Crystal  Symmetry  System  Method  Remark  Migration energy barrier E_mig (for transport at least along [1 0 0]) [eV]  Highest transition state energy for dopant hopping [eV]
SiC  F-43m  P migration by the vacancy mechanism, 3C, on Si's site, paired with a vacancy of Si, charge +1  r²SCAN  With closed shells: In r2SCAN the search met a form with two or more host atoms on other elements' sites, 3.4 eV under the path's top; only the highest hops were relaxed with spin polarisation; At the saddle of hop 3, ⟨S²⟩ is above 1, so a quintet or higher spin is mixed in too; At the saddle of hop 3, a fresh start with opposite moments came out 0.11 eV below the relaxed run, with a largest force of 0.31 eV/Å  5.63  5.63